Calculations on TmYb2B2O6 in #12 with r2SCAN yield a magnitude of the Yb spin magnetic moment with spin-orbit coupling, excluding Tm 4f moments of 0.14 Bohr magnetons.